DFT results

a free-standing (011) film of 8 cation layers cut from polar orthorhombic (Pca21) Hf0.5Zr0.5O2, polar axis c, Hf and Zr in alternate planes, at +1.5% biaxial strain, bare | HSE06 on r2SCAN+rVV10 geometries (remark: this method missed its lab check; it may have no barrier to the lower form; only metastable; the k-mesh can miss a band edge) | IP (bulk VBM, P⁺ surface) 6.25 eV | IP (bulk VBM, P⁻ surface) 8.04 eV
substrate-free ZrO$_2$ film with a thickness of 8 cation layers, cut parallel to the (101) plane of the polar Pca21 crystal, 37 Å² surface cell with 1 O chemisorbed on each side in a peroxide configuration, polar along [001] | HSE06 on r2SCAN+rVV10 geometries (remark: not checked against measurements; it may have no barrier to the lower form; only metastable; the k-mesh can miss a band edge) | ionization potential (IP) on the positive-polarization side 4.59 eV | IP on the negative side of the polarization 7.67 eV | E$_{ea}$ (positively polarised face) 1.86 eV | depth of the conduction band minimum below the vacuum level of the negative polar face 4.95 eV | theoretical energy band gap (counting any surface states) 2.7 eV
substrate-free Hf$_{0.5}$Zr$_{0.5}$O$_2$ film 6 cation layers thick, cut parallel to the (101) plane of the tetragonal P42/nmc crystal, indexed on a 3.6 × 3.6 × 5.2 Å cell, Hf and Zr in alternate planes, 1×2 cell, bare, doped with 2 Y for Hf and 1 O vacancy per 90 Å² cell, dopants in the middle layers | r2SCAN+rVV10 (remark: not checked against measurements; the k-mesh can miss a band edge) | ionization potential, face with the higher vacuum level before doping 7.18 eV | I$_P$ at the lower-vacuum-level face (pre-doping) 7.09 eV | electron affinity of the surface that had the higher vacuum level before doping 2.87 eV | EA on the side with the lower vacuum level before dopant incorporation 2.78 eV | theoretical energy band gap (counting any surface states) 4.3 eV
slab model of the monoclinic Hf$_{0.5}$Zr$_{0.5}$O$_2$ ($\bar{1}$11) surface (P21/c, free-standing, 6 cation layers), Hf/Zr planar ordering, bare, 2 Sm_Hf and 1 V_O per 44 Å² cell, dopants in the central layers | one-shot HSE06 on r2SCAN+rVV10 orbitals and geometries (remark: not checked against measurements; the k-mesh can miss a band edge; 4f levels left out) | IP (surface with the higher vacuum level) 7.64 eV | ionisation energy on the lower-vacuum-level side 7.11 eV | E$_{vac}$ − E$_{CBM}$ at the surface with the higher vacuum level 3.01 eV | lower-vacuum-level-side electron affinity 2.48 eV | theoretical energy band gap (counting any surface states) 4.6 eV
free-standing α-PbO$_2$-type (Pbcn) TiO$_2$(001) slab with 2 cation layers, Miller indices referred to a 4.5 × 5.5 × 4.9 Å cell, clean surface | HSE06 on r2SCAN+rVV10 geometries (remark: not checked against measurements; the film left that phase as it relaxed, and what it became depends on the search; the k-mesh can miss a band edge) | ionisation energy (mean of both faces) 9.77 eV | average electron affinity (EA) of the top and bottom surfaces 4.83 eV | theoretical energy band gap (counting any surface states) 4.9 eV
a free-standing (0001) film of 7 cation layers cut from α (corundum, R-3c) Al2O3, indexed on a 4.8 × 4.8 × 13.0 Å cell, 2×2 cell, bare, doped with 2 Ca for Al and 1 O vacancy per 78 Å² cell, dopants in the second cation layer | r2SCAN+rVV10 (remark: not checked against measurements; the k-mesh can miss a band edge) | ionisation potential of the dopant-side surface 5.84 eV | energy from the valence band maximum to the vacuum level at the far face 6.12 eV | electron affinity χ on the dopant side 1.43 eV | electron affinity of the far surface 1.71 eV | theoretical energy band gap (counting any surface states) 4.4 eV
substrate-free HfO$_2$ film with a thickness of 6 cation layers, cut parallel to the (100) plane of the polar Pca21 crystal, 2 Nd_Hf (top cation layer) + 1 V_O per 1×2 cell, cell area 51 Å², clean slab, polar axis ∥ [001] | r2SCAN+rVV10 (remark: not checked against measurements; the doped film is only metastable; includes a lasting rearrangement of the host; the k-mesh can miss a band edge; 4f levels left out) | ionisation potential of the dopant-side surface 6.67 eV | energy from the valence band maximum to the vacuum level at the far face 7.67 eV | electron affinity χ on the dopant side 2.39 eV | electron affinity of the far surface 3.38 eV | theoretical energy band gap (counting any surface states) 4.3 eV
slab model of the monoclinic HfO$_2$ (001) surface (P21/c, free-standing, 6 cation layers), 2×1 lateral cell (53 Å²), no adsorbates, 1 substitutional Ce at Hf sites, dopants in cation layer 1 from the surface | r2SCAN+rVV10 (remark: not checked against measurements; the k-mesh can miss a band edge) | ionisation potential of the dopant-side surface 6.68 eV | energy from the valence band maximum to the vacuum level at the far face 7.40 eV | electron affinity χ on the dopant side 5.09 eV | electron affinity of the far surface 5.81 eV | theoretical energy band gap (counting any surface states) 1.6 eV
a free-standing (100) film of 6 cation layers cut from polar orthorhombic (Pca21) ZrO2, polar axis c, 1×2 cell, bare, doped with 2 Sc for Zr and 1 O vacancy per 51 Å² cell, dopants in the second cation layer | one-shot HSE06 on r2SCAN+rVV10 orbitals and geometries (remark: not checked against measurements; includes a move of the O vacancy to the surface; the k-mesh can miss a band edge) | ionisation potential of the dopant-side surface 8.45 eV | energy from the valence band maximum to the vacuum level at the far face 8.35 eV | electron affinity χ on the dopant side 3.22 eV | electron affinity of the far surface 3.12 eV | theoretical energy band gap (counting any surface states) 5.2 eV
a free-standing (001) film of 6 cation layers cut from monoclinic (P21/c) Hf0.5Zr0.5O2, Hf and Zr in alternate planes, 2×1 cell, bare, doped with 2 Lu for Hf and 1 O vacancy per 53 Å² cell, dopants in the middle layers | one-shot HSE06 on r2SCAN+rVV10 orbitals and geometries (remark: not checked against measurements; the k-mesh can miss a band edge; 4f levels left out) | ionization potential, face with the higher vacuum level before doping 8.76 eV | I$_P$ at the lower-vacuum-level face (pre-doping) 8.11 eV | electron affinity of the surface that had the higher vacuum level before doping 3.48 eV | EA on the side with the lower vacuum level before dopant incorporation 2.84 eV | theoretical energy band gap (counting any surface states) 5.3 eV
substrate-free HfO$_2$ film 7 cation layers thick, cut parallel to the (112) plane of the tetragonal P42/nmc crystal, Miller indices referred to a 3.6 × 3.6 × 5.2 Å cell, clean surface | r2SCAN+rVV10 (remark: not checked against measurements; the k-mesh can miss a band edge) | ionisation energy (mean of both faces) 6.66 eV | average electron affinity (EA) of the top and bottom surfaces 2.33 eV
a free-standing (101) film of 6 cation layers cut from anatase (I41/amd) TiO2, 2×1 cell, bare, doped with 1 Al for Ti and 1 F for O per 39 Å² cell, dopants in the second cation layer | one-shot HSE06 on r2SCAN+rVV10 orbitals and geometries (remark: not checked against measurements; the k-mesh can miss a band edge) | ionisation potential of the dopant-side surface 8.44 eV | energy from the valence band maximum to the vacuum level at the far face 8.38 eV